Calculated properties

We ran r2SCAN+rVV10 on Ge₄Te₃S in P2/c and found that its average Bader volume of Ge is 20.2 Å3, its average Bader volume of Te is 33.0 Å3 and its average Bader volume of S is 26.0 Å3.
We ran r²SCAN on PtZn2 in Cmcm and found that its Re(ε) at 633 nm is -8.3 and its dielectric loss factor ε″ at 633 nm wavelength is 12.
We ran HSE06 on Cs3Er(PO4)2 in P-3m1 (remark: 4f levels left out) and found that its calculated E_gap is 6.66 eV.
We ran HSE06 on C6H8Cl2CuN4 in P-1 and found that its calculated smallest direct band-gap energy E_g,dir is 3.47 eV.
We ran r²SCAN on C40 VSi2 in P6222 and found that its heat of formation is -0.47 eV/atom. Experiment gives it a formation enthalpy of -125.6 kJ/mol (hexagonal).
We ran r2SCAN+U on BaAg2MnV2O8 in P-3 and found that its electron effective mass m* is 4.10 m_e.
We ran r²SCAN on V₁₂Ga₃Ge in Pmmm and found that its net magnetization is 0.30 T and its spin polarization at the Fermi level is -30 %.
We ran r2SCAN+rVV10 on Na₂TlTbCl₆ in R3 and found that its electron effective mass m* is 4.20 m_e.
When gamma-silver sulfide iodide is calculated with r²SCAN, the first-order pressure coefficient of the electronic gap is 16.6 meV/GPa, the calculated dE_g/d ln V is -0.78 eV and the bulk modulus is 46.8 GPa.
When Pd₉Pt₂Ag in P4/mmm is calculated with r²SCAN, the worst-axis ρ_0λ is 9.26 ×10⁻¹⁶ Ω m² and the transport spin polarisation is 13 %.
When Ag₂Au₃S₃ in C2 is calculated with r2SCAN+rVV10, the optical absorption per unit volume of a small spherical particle in water between 400 and 700 nm is 6.3 μm²/μm³ and the optical absorption per unit volume of a small spherical particle in water between 700 and 1350 nm is 6.3 μm²/μm³.
When BaAuIn₂Si in I4mm is calculated with r²SCAN, the g(E_F) is 0.31 per eV per atom.